Calculated properties

With PET-OMAD-S (machine-learned potential), we obtain for the niobium germanide NbGe2 [Cmcm, orthorhombic] a volume of 16.2 Å³ per atom.